First-principles data

formula & case & theory & mean bond length from Hf to the ligand's carboxyl O [Å] & mean bond length from Hf to hydroxide [Å] & number of hydrogen bonds donated to the outer waters & number of hydrogen bonds accepted from the outer waters \\
\hline
aqueous [Hf(C3H2O4)2(OH)2]²⁻ & octahedral, singlet, ligand bound by 4 carboxyl O; ligand, in any protonation state: malonate & B3LYP-D4/C-PCM with 12 explicit outer waters & 2.147 & 2.023 & 2 & 9 \\